Computed values

| Crystal | Space group | System | Functional | Remark | Surface energy [J/m2] |
|---|---|---|---|---|---|
| sodium yttrium tetrafluoride (11-20) surface | R-3m | 7.9 Å thick layer | SCAN | doubtful: it includes the strain energy of another functional's geometry | 0.58 |